formula	space group	functional	heat of formation [eV/atom]
SrCdS2	R-3m	DFT (r2SCAN)	-1.56
CuRhO₂	P6₃/mmc, hexagonal	DFT (r2SCAN)	-0.80
NaAuTe	Pnma, orthorhombic	r2SCAN+rVV10	-0.56
hafnium oxydifluoride	P3₁21, trigonal	DFT (r2SCAN)	-3.92